Q: What does r²SCAN give for the 119Sn Mössbauer parameters of Zr₁₀Sn₃Sb₃ (space group P6̄2m, hexagonal)?
A: The tin isomer shift referenced to SnO₂ or CaSnO₃ is 1.67 mm/s, the Sn quadrupole splitting is -0.96 mm/s, the principal component of the electric field gradient at the tin site is 10.4 ×10²¹ V/m² and the η of the EFG at Sn is 0.85.

Q: What does r²SCAN give for the 119Sn Mössbauer parameters of Li₄SnP₆O₁₈ (space group P1, triclinic)?
A: The tin isomer shift referenced to SnO₂ or CaSnO₃ is 4.26 mm/s, the Sn quadrupole splitting is 0.87 mm/s, the principal component of the electric field gradient at the tin site is -9.81 ×10²¹ V/m² and the η of the EFG at Sn is 0.67.

Q: What does r2SCAN+rVV10 give for the 119Sn Mössbauer parameters of SnVS₃ (space group Pnma, orthorhombic)?
A: The tin isomer shift referenced to SnO₂ or CaSnO₃ is 2.97 mm/s, the Sn quadrupole splitting is -0.68 mm/s, the principal component of the electric field gradient at the tin site is 7.26 ×10²¹ V/m² and the η of the EFG at Sn is 0.93.

Task: estimate the r²SCAN result for the 119Sn Mössbauer spectrum of MgAu4Zn2Sn (space group R-3m).
Answer: tin isomer shift referenced to SnO₂ or CaSnO₃ 2.38 mm/s, Sn quadrupole splitting -0.62 mm/s, principal component of the electric field gradient at the tin site 7.51 ×10²¹ V/m² and η of the EFG at Sn 0.00

Task: estimate the r²SCAN result for the 119Sn Mössbauer parameters of Ca₄Sn₂N (space group I4₁/amd, tetragonal).
Answer: tin isomer shift referenced to SnO₂ or CaSnO₃ 2.02 mm/s, Sn quadrupole splitting 2.01 mm/s, principal component of the electric field gradient at the tin site -24.2 ×10²¹ V/m² and η of the EFG at Sn 0.10

Task: estimate the r²SCAN result for the 119Sn Mössbauer parameters of Tl₃SnV₂F₉ (space group P3̄m1, trigonal).
Answer: tin isomer shift referenced to SnO₂ or CaSnO₃ 4.45 mm/s, Sn quadrupole splitting 0.18 mm/s, principal component of the electric field gradient at the tin site -2.21 ×10²¹ V/m² and η of the EFG at Sn 0.00

Q: What does r²SCAN give for the 119Sn Mössbauer parameters of Rb₂MgSn (space group Cmcm, orthorhombic)?
A: The tin isomer shift referenced to SnO₂ or CaSnO₃ is 2.07 mm/s, the Sn quadrupole splitting is -0.25 mm/s, the principal component of the electric field gradient at the tin site is 2.70 ×10²¹ V/m² and the η of the EFG at Sn is 0.78.

Task: estimate the r²SCAN result for the 119Sn Mössbauer parameters of Sr₂Au₆ZnSn (space group C2/m, monoclinic).
Answer: tin isomer shift referenced to SnO₂ or CaSnO₃ 1.84 mm/s, Sn quadrupole splitting 0.84 mm/s, principal component of the electric field gradient at the tin site -10.1 ×10²¹ V/m² and η of the EFG at Sn 0.17